Calculated properties

TaOs₃ (P6₃/mmc)
functional: r2SCAN
magnetic moment per atom: 0.0 μB per atom

Rb₂Mg₃H₈ (C2/m)
functional: r2SCAN
magnetic moment per atom: 0.0 μB per atom

Rb₂LiScF₆ (Fm3̄m)
functional: r2SCAN
magnetic moment per atom: 0.0 μB per atom

BiCo₂O₆ (P3̄1m)
functional: r2SCAN
remark: the magnetic order is undecided
magnetic moment per atom: 0.2 μB per atom

Y₂HfO₅ (Cmcm)
functional: r2SCAN
magnetic moment per atom: 0.0 μB per atom

KScSiO₄ (P31c)
functional: r2SCAN
magnetic moment per atom: 0.0 μB per atom

MnCo8 (I4/mmm)
functional: r2SCAN
magnetic moment per atom: 2.0 μB per atom

Gd2Mo3O12 (Pba2)
functional: r2SCAN+U
remark: the magnetic order is undecided
magnetic moment per atom: 0.0 μB per atom

wurtzite cobalt(II) oxide
functional: r2SCAN+U
magnetic moment per atom: 0.0 μB per atom